pyrite CoS2 was studied in DFT-LDA, where its density of states within about 0.4 eV of the Fermi level equals 0.773 states/eV per atom and its largest spin moment on one atom equals 0.000 μB. Experimentally, CoS2 (Pa-3) has an ordered moment of 0.9 μB (pyrite type, for Co, neutron diffraction and NMR).
Within GGA-PBE, tetragonal Fe2Si5 (P4/mmm, No. 123) (+1.5% biaxial strain in the (001) plane) is found to have a density of states within about 0.4 eV of the Fermi level of 0.429 states/eV per atom, an energy relative to the unstrained cell of 6.059 meV/atom and a mean in-plane stress, positive in tension of 4.776 GPa.
Within DFT-LDA, Zr3Ta2Nb2N7 (R3m) is found to have a density of states within about 0.4 eV of the Fermi level of 0.392 states/eV per atom.
hexagonal LuLaRu6Si4 (P6/mmm, No. 191) (-2% biaxial strain in the (0001) plane) was studied in GGA-PBEsol, where its density of states within about 0.4 eV of the Fermi level equals 0.835 states/eV per atom and its mean in-plane stress, positive in tension equals -6.738 GPa.
orthorhombic Nb2WMoSe8 (Pmm2, No. 25) was studied in GGA-PBEsol (remark: doubtful), where its density of states within about 0.4 eV of the Fermi level equals 0.484 states/eV per atom.
Within AM05, tetragonal CaAgCoAs2 (I-4m2, No. 119) (-1% biaxial strain in the (001) plane) is found to have a density of states within about 0.4 eV of the Fermi level of 0.747 states/eV per atom and a largest spin moment on one atom of 1.169 μB.
Within GGA-PBEsol, orthorhombic TiW2MoSi8 (Cmmm, No. 65) is found to have a density of states within about 0.4 eV of the Fermi level of 0.260 states/eV per atom.
Cd3Sn2MgO6 (P4mm) (at 6 GPa) was studied in DFT-LDA, where its density of states within about 0.4 eV of the Fermi level equals 0.075 states/eV per atom.
monoclinic TaNb3O8 (P2/m, No. 10) was studied in GGA-PBE, where its density of states within about 0.4 eV of the Fermi level equals 0.606 states/eV per atom.
Within RPBE, B2 MnZn (+1.6% biaxial strain in the (001) plane) is found to have a density of states within about 0.4 eV of the Fermi level of 0.552 states/eV per atom, a largest spin moment on one atom of 3.743 μB, an energy relative to the unstrained cell of 0.065 meV/atom and a mean in-plane stress, positive in tension of 0.451 GPa. Experiment gives unstrained Mn0.50Zn0.50 (alloy, β1, CsCl type, Pm-3m) an ordered moment of 3.4 μB (for Mn, canted, total Mn moment, neutron diffraction).
Within PBE+D3(BJ), Ta2WMoS8 (Cm) is found to have a density of states within about 0.4 eV of the Fermi level of 0.413 states/eV per atom.
hexagonal TiPt6Si6 (P6/mmm, No. 191) (at 10 GPa) was studied in SCAN (remark: doubtful), where its density of states within about 0.4 eV of the Fermi level equals 0.461 states/eV per atom.
PtTi (P4/mmm) was studied in GGA-PBE, where its density of states within about 0.4 eV of the Fermi level equals 1.128 states/eV per atom.
hexagonal Ti2Fe3Ga (P6_3/mmc, No. 194) was studied in PW91 (remark: doubtful), where its density of states within about 0.4 eV of the Fermi level equals 0.692 states/eV per atom, its spin polarisation near the Fermi level equals 5.13 % and its largest spin moment on one atom equals 1.650 μB.
orthorhombic IrNi3Si4 (Pmc2_1, No. 26) was studied in GGA-PBEsol, where its density of states within about 0.4 eV of the Fermi level equals 0.302 states/eV per atom.
trigonal Pb3Si3C4Ge2 (P3m1, No. 156) was studied in GGA-PBE, where its density of states within about 0.4 eV of the Fermi level equals 0.179 states/eV per atom.
rhombohedral GeSi6C6Sn (R3m, No. 160) (+2% uniaxial strain along [11-20], other dimensions held) was studied in GFN1-xTB (tight binding), where its density of states within about 0.4 eV of the Fermi level equals 0.078 states/eV per atom.
Within GGA-PBE, trigonal MoC (P3m1, No. 156) is found to have a density of states within about 0.4 eV of the Fermi level of 0.432 states/eV per atom.
Within DFT-LDA, rhombohedral Co3Ni2Si10 (R-3m, No. 166) is found to have a density of states within about 0.4 eV of the Fermi level of 0.243 states/eV per atom.
Within r²SCAN, cubic Fe3O4 (Fd-3m, No. 227) (remark: not the ground state) is found to have a density of states within about 0.4 eV of the Fermi level of 1.091 states/eV per atom, a spin polarisation near the Fermi level of 2.13 % and a largest spin moment on one atom of 3.756 μB. Measurements on it find an ordered moment of 3.7 μB (powder, for Fe, 298 K, B (octahedral) site, room temperature uncertain).
orthorhombic HfNbTi2O8 (Pmmm, No. 47) (+2% biaxial strain in the (100) plane) was studied in r²SCAN (remark: doubtful), where its density of states within about 0.4 eV of the Fermi level equals 0.245 states/eV per atom and its spin polarisation near the Fermi level equals 56.72 %.
monoclinic ZrMoO4 (P2_1, No. 4) was studied in GGA-PBEsol, where its density of states within about 0.4 eV of the Fermi level equals 0.405 states/eV per atom.
hexagonal NbMo2ReS8 (P-6m2, No. 187) (-1% biaxial strain in the (0001) plane) was studied in PBE+D3(BJ), where its density of states within about 0.4 eV of the Fermi level equals 0.400 states/eV per atom, its spin polarisation near the Fermi level equals 9.30 %, its largest spin moment on one atom equals 0.350 μB, its energy relative to the unstrained cell equals 2.831 meV/atom and its mean in-plane stress, positive in tension equals -2.223 GPa.
Hf3Ta2Se8Te2 (P3m1) (at 2 GPa) was studied in MS2, where its density of states within about 0.4 eV of the Fermi level equals 0.363 states/eV per atom.
trigonal TaSiC2 (P3m1, No. 156) (P3m1 order with 38% unlike pairs) was studied in GGA-PBEsol, where its density of states within about 0.4 eV of the Fermi level equals 0.321 states/eV per atom and its energy relative to the P63mc order equals -36.12 meV/atom.
orthorhombic W3Hf5Si6Ge2 (Pmm2, No. 25) (-1.2% uniaxial strain along [010]) was studied in GGA-PBEsol, where its density of states within about 0.4 eV of the Fermi level equals 0.459 states/eV per atom, its energy relative to the unstrained cell equals 0.731 meV/atom and its uniaxial stress, positive in tension equals -1.134 GPa.
rhombohedral Ti3Mo3Co7 (R3m, No. 160) (-1.5% biaxial strain in the (11-20) plane) was studied in GGA-PBEsol, where its density of states within about 0.4 eV of the Fermi level equals 1.178 states/eV per atom and its mean in-plane stress, positive in tension equals -7.467 GPa.
LuMn4Al8 (I4/mmm) (at 4 GPa) was studied in optB86b-vdW, where its density of states within about 0.4 eV of the Fermi level equals 0.631 states/eV per atom.
monoclinic Zr4Co2In5 (P2/m, No. 10) was studied in GGA-PBE, where its density of states within about 0.4 eV of the Fermi level equals 0.548 states/eV per atom.
monoclinic WMo2ReS8 (Cm, No. 8) (-1.5% uniaxial strain along [010]) was studied in GFN1-xTB (tight binding) (remark: doubtful: it relaxed to a cell whose proportions differ from the given one's by over 8%), where its density of states within about 0.4 eV of the Fermi level equals 0.222 states/eV per atom, its energy relative to the unstrained cell equals 1.472 meV/atom and its uniaxial stress, positive in tension equals -1.778 GPa.
orthorhombic Ga3O4 (Imma, No. 74) (on the lattice of Al3O4) was studied in GGA-PBE, where its density of states within about 0.4 eV of the Fermi level equals 0.167 states/eV per atom.
Within PBE+D3(BJ), trigonal HfTi4Se10 (P-3m1, No. 164) (+1.5% uniaxial strain along [1-100], other dimensions held) is found to have a density of states within about 0.4 eV of the Fermi level of 0.295 states/eV per atom, an energy relative to the unstrained cell of 1.565 meV/atom and a uniaxial stress, positive in tension of 1.724 GPa.